Computed values

Within vdW-DF-C09, a neutral vacant lithium site (Va_Li) in LiPd (space group #187) (36-atom cell) is found to have a near-Fermi-level density of states (DOS, window half-width ≈ 0.4 eV) of 0.308 states/eV per atom.
Within r2SCAN, L10 CuNi (space group P4/mmm) is found to have a mean atomic volume of 11 A^3/atom.